DFT results

Calculations on the band of the bend of OH bonded to three Ru (2 modes per cell) at the reacting site after the step H2O → OH* + H* (H2O dissociates at a bond to H) on bare ruthenium (0001) substrate (1.0 nm² cell) with rev-vdW-DF2 (remark: such values missed their lab check in r2SCAN+rVV10; the product may have lower forms) yield a harmonic vibrational frequency (intensity-weighted average) of 464 cm⁻¹.
With scalar-relativistic r2SCAN, we obtain for an isolated Fe⁰–La⁰ atom pair (lowest electronic state found, the interaction energy over the bare nuclei's repulsion) (remark: not checked against measurements; r2SCAN's free La atom has a configuration that isn't the lowest in CCSD(T)) a screening function at an interatomic distance of 1 Å of 0.00617, a screening function at an interatomic distance of 1.1 Å of 0.00396, a screening function at an interatomic distance of 1.2 Å of 0.00250, a screening function at an interatomic distance of 1.3 Å of 0.00152, a screening function at an interatomic distance of 1.4 Å of 0.000845 and a screening function at an interatomic distance of 1.5 Å of 0.000389.
With PBEsol + Landauer transport, we obtain for B segregated to the Σ17 (530)[001] symmetrical tilt grain boundary in body-centered cubic Mo (interstitial, 1.15 solute atoms per nm²) (remark: the same calculation in r2SCAN missed its lab check on pure metals' clean boundaries; may not be converged) a RA_doped − RA_clean of -0.040 fΩ m², an areal resistance of 0.771 fΩ m², a mean electron reflectivity of 48.8 % and a Landauer conductance divided by cross-sectional area of 0.6331 ×10¹⁵ S/m².
With ωB97X-D3(BJ), we obtain for the gas-phase reaction Ru(chd)(CO)2 + Si(OH)(NH2)3 → RuH(OSi(NH2)3)(chd)(CO)2 (second reactant: a molecular model of a silanol on nitride; surface modeled: silicon nitride; chd: 1,3-cyclohexadiene) (remark: the new group bends back onto the metal, which a surface may not allow) a r_H–O (broken bond, product geometry) of 2.71 Å, a H–O Mayer bond order in the product (broken bond) of 0.00, a length of the new ruthenium–hydrogen bond in the reaction product of 1.59 Å, a MBO of the newly formed Ru–H bond in the product of 0.81, a length of the new ruthenium–oxygen bond in the reaction product of 2.10 Å and a MBO of the newly formed Ru–O bond in the product of 0.49.
Calculations on intact Hf–O bond near the amorphous HfO₂/amorphous In₂O₃ interface (1.5 Å into the amorphous HfO2 from interface 2, total charge 0, reaction: Hf-O + H2O → Hf-OH + H-O) with HSE06 + transition-state theory with a kT/h prefactor (remark: one path at one site in one model; the bonds that change differ from those named; not checked against measurements) yield a decadic logarithm of the forward rate constant in 1/s, corrected for zero-point energy, at 125 °C of 1.9, a decadic logarithm of the forward rate constant in 1/s, corrected for zero-point energy, at 400 °C of 6.6, a log10 k_−1 (k_−1 in s⁻¹, reverse step, ZPE-corrected) at 125 °C of 9.2 and a log10 k_−1 (k_−1 in s⁻¹, reverse step, ZPE-corrected) at 400 °C of 10.9.
Calculations on tetragonal P42/nmc HfO₂ (clamped to the polar phase's (101) plane at +2% biaxial strain, in its own lowest orientation) with DFT-LDA (remark: not checked against measurements; the tetragonal cell is distorted, and is tetragonal only on average) yield a direction-averaged optical permittivity of 5.15.
With r2SCAN+rVV10, we obtain for one H2O molecule in F-doped silicon oxide (SiOF) with 7 at.% F (amorphous Si₃₆F₈O₆₈ model) (at one cell's bottleneck, in a ring of 11 Si and 11 O atoms, centred 1.96 Å from the nearest atom of the undisturbed glass, closest contact H to O 2.30 Å) (remark: the glass is a bond-switching model) a jump length across the barrier of 2.5 Å, a net displacement of the most displaced host atom in the barrier-crossing event of 0.7 Å, an energy barrier for that single jump from its higher-energy side at coarser settings of 0.15 eV and an activation energy for that single hop out of the deeper well (coarser computational settings) of 0.26 eV.
Calculations on the etch step (*Si)SiF3 + HF(g) + HF(g) → *SiH + HF(g) + SiF4(g) (HF breaking the last Si-Si back bond, with a second HF as the proton's relay; once the site has reacted with 2 HF) on Si(110) surface with each topmost Si atom bonded to one H atom (1.25 nm² cell) with r2SCAN+rVV10 yield a ZPE correction to Ea (adsorbed state → TS) of -0.18 eV, a transition-state ZPVE relative to that of the separated reactants of -0.04 eV and a zero-point correction ΔE_ZPE to the adsorption energy of the co-adsorbed reactant pair of 0.14 eV.
Calculations on Co₂Al₉ (space group P2₁/c, No. 14) (r2SCAN structure, axes a < b < c) with r2SCAN + Boltzmann transport with a constant mean free path (remark: this method missed its lab check; so anisotropic that a polycrystal's value can lie far from the mean) yield an apparent carrier density 1/(e·abs(⟨RH⟩)) at 295 K of 2.47 ×10²² cm⁻³ and a 295 K Hall mobility per nm of MFP of 0.965 cm2/V·s.
Calculations on a Ga atom (bonded to 4 O at 1.82 to 1.87 Å) (the higher in coupling of 2 such) in amorphous InGaZnO4 of low density (4.75 g/cm³) (defect-free, quenched sample 3) with r2SCAN meta-GGA (remark: such values missed their lab check; a learned potential made the glass) yield a C_Q(⁷¹Ga) of 9.6 MHz and an EFG tensor asymmetry of 0.73.
Calculations on RhCl(PF₃) adsorbed on O-precovered Rh(111) with 6.0 O atoms per nm² (1.01 nm² cell) with RPBE//rev-vdW-DF2 (remark: the same calculation in rev-vdW-DF2 missed its lab check on clean surfaces) yield an E_form (ref. Rh(s), HCl(g), HF(g), PH₃(g), H₂(g)) of -1.02 eV and a ΔΔE_ads vs. clean surface (positive = weaker binding) of 0.83 eV.
Calculations on tetrakis(dimethylamido)hafnium adsorbed on a full inhibitor layer of ethanol (bound by EtOH + OH* → C2H5O* + H2O; 4.5 per nm²), less one molecule per cell, on hydroxylated monoclinic ZrO2(-111), with 4.5 bridging OH per nm² (1.33 nm² cell, gas at 10 Pa) with transition-state theory on ωB97M-V//r2SCAN+rVV10 (remark: not checked against measurements; with estimated vibrations) yield a log10 θ_mol,eq (fractional, non-reactive) at 250 °C of -5.9.
Calculations on cyclo[CCHCH₂CHCHCH]* → cyclo[CCHCHCHCHCH]* + H* on Co(0001) with optB88-vdW//rev-vdW-DF2 (remark: the same calculation in rev-vdW-DF2 missed its lab check) yield an activation barrier relative to the adsorbed reactant of 0.76 eV.
Calculations on an H atom (neighbours Zn at 1.65 Å (which has 3 O), In at 2.04 Å (5 O); nearest O at 2.54 and 2.66 Å) at interstitial H (charge -1; as H on metal; nearest metals Zn at 1.7 Å, In at 2.0 Å, Zn at 2.4 Å, Zn at 3.1 Å and Ga at 3.3 Å) in amorphous In-Ga-Zn-O (In:Ga:Zn = 1:1:4) with r2SCAN meta-GGA (remark: such values missed their lab check, which had only other elements; a learned potential made the glass; usually not the lowest form at this charge) yield a nuclear quadrupole coupling constant C_Q of ²H of 0.053 MHz and an EFG tensor asymmetry of 0.40.
With RPBE//r2SCAN+rVV10, we obtain for the etch step (*O)3Si(CH3) + HF(g) + H2O(g) → (*O)2SiF(CH3) + *OH + H2O(g) (HF breaking the Si-O back bond, with H2O as the proton's relay) on OH-terminated SiO₂(101) (α-cristobalite, single silanols, 4.9 OH nm⁻²) (1.63 nm² cell) (remark: not checked against measurements) an E_coads (both molecules before reaction, negative when bound) of -0.76 eV, a reaction energy from separated reactants to separated products of 1.25 eV, a rxn energy (sep. reactants → sep. products, best site found) of -0.06 eV and an energy of reaction from infinitely separated reactants to surface-bound products prior to desorption of 1.12 eV.
Calculations on the gas-phase reaction MoH2Cp2 + Si(OH)2(OSiH3)2 → MoH(OSi(OH)(OSiH3)2)Cp2 + H2 (second reactant: a molecular model of a geminal silanol; surface modeled: silica) with PW6B95-D3(BJ)//ωB97X-D3(BJ) (remark: not checked against measurements) yield a Δ‡H at 298 K (singlet PES, referenced to separated reactants) of 141.3 kJ/mol.
With r2SCAN meta-GGA, we obtain for an O atom (bonded to 3 Ga; 2.60 Å from the defect) at an O vacancy holding one H (charge -1; as H on metal; the missing O was bonded to 2 Ga and 2 Zn; nearest metals Ga at 1.4 Å, Ga at 1.7 Å, Ga at 2.1 Å, Ga at 3.0 Å and Ga at 3.6 Å) in amorphous gallium zinc oxide with an atomic Ga:Zn ratio of 5:1 (remark: such values missed their lab check; a learned potential made the glass; metals trap two of the electrons, and in HSE06 such forms are almost never as stable as charge +1; the sign means little, as η is near 1) a ¹⁷O quadrupole coupling constant (C_Q) of 4.87 MHz and an EFG tensor asymmetry of 0.91.
Calculations on an O atom (bonded to 2 In and 3 Zn; 2.70 Å from the defect) at an O vacancy (charge +2; the missing O was bonded to 2 In and 2 Zn; nearest metals In at 2.2 Å, Zn at 2.5 Å, Zn at 2.5 Å, In at 2.7 Å and In at 3.2 Å) in amorphous indium zinc oxide with an atomic In:Zn ratio of 1:3 with r2SCAN meta-GGA (remark: not checked against measurements; a learned potential made the glass; without the cell's charged background, about 0.2 eV higher per unit of positive charge; with the core hole its sign may differ) yield an O 1s binding energy shift in the initial-state approximation, relative to the O mean in the pristine film of 0.40 eV and an initial-state chemical shift of the O 1s XPS binding energy from the same atom's defect-free value of 0.15 eV.
Calculations on polar orthorhombic Hf₀.₅Zr₀.₅O₂ (space group 29) with cation-site Ba at 3.12% and compensating O vacancies on 1.56% of the O sublattice ((111) film at 0% biaxial strain, one quasi-random Zr16Hf15BaO63 cell) with r2SCAN meta-GGA (remark: not checked against measurements) yield a mean static dielectric constant at fixed strain of 24.1, an out-of-plane static dielectric constant at fixed strain of 24.1, a direction-averaged optical permittivity of 4.85, a clamped static relative permittivity along a (long axis) of 21.1, an ε22(0), electronic plus ionic, at fixed strain of 25.4 and a static k value along the polar c axis at fixed strain of 25.7.
Calculations on the reaction O-H* + MoF6 → O-MoF5* + HF at a full inhibitor layer of bis(dimethylamino)dimethylsilane (bound by SiMe2(NMe2)2 + H* → SiC4H12N* + C2H7N; 1.8 per nm²) on amorphous Al2O3 with 7.2 OH per nm² (1.11 nm² cell) with r2SCAN+rVV10 (remark: not checked against measurements; one patch of a glass that a learned potential made; the slab has a lower form) yield a reaction energy to the adsorbed products, relative to the separated reactants of -1.94 eV and a reaction energy from the separated reactants to the separated products of -1.14 eV.
Calculations on interstitial C (Cᵢ) in RuAl (space group Pm3̄m, No. 221) (under 1 bar each of CH4 and H2, if no compound forms) with PBEsol on rescaled r2SCAN geometries (remark: not checked against measurements) yield a log10 of the carbon solubility (atoms per host atom) at 100 °C of -23.5, a log10 of the carbon solubility (atoms per host atom) at 400 °C of -10.7 and a log10 of the carbon solubility (atoms per host atom) at 800 °C of -4.5.
Calculations on Cu on Ti's site in anatase TiO2 (space group I41/amd) (charge -2, spin 1/2, about C2v symmetry, nucleus: O with 2 Ti at 1.85 to 1.92 Å and 1 Cu at 1.98 Å, 1.98 Å from the atom with the most spin, mean of 2 alike) with HSE06 hybrid DFT yield an isotropic hyperfine interaction with the oxygen-17 nucleus of -38.1 MHz, an anisotropic ¹⁷O hyperfine coupling constant b (A∥ = a + 2b) of -6.54 MHz, a CQ(¹⁷O) of -1.73 MHz, an asymmetry parameter of the electric-field-gradient (EFG) tensor of 0.32, an atomic spin population (Voronoi partitioning) of 0.036 electrons and a s contribution to the site's PAW-sphere spin magnetisation of 0.004 electrons.
Calculations on an isolated O⁰–Re⁰ atom pair (lowest electronic state found, relative to the separate atoms) with scalar-relativistic MP2 (remark: not checked against measurements; lacks spin-orbit coupling, which matters here) yield an interaction energy ΔE_int at 1.4 Å of -3.023 eV and an interaction energy ΔE_int at 1.5 Å of -4.954 eV.
Calculations on wurtzite Al₀.₇₅Sc₀.₂₅N with Zn on 12.5% of the cation sites and compensating vacancies on 4.17% of the N sites (stress-free, one quasi-random Al30Sc12Zn6N46 cell, lowest unconstrained path found for polarization reversal in 48 formula units) with HSE06 on r2SCAN+rVV10 geometries yield a calculated bandgap (at the transition state) of 2.17 eV.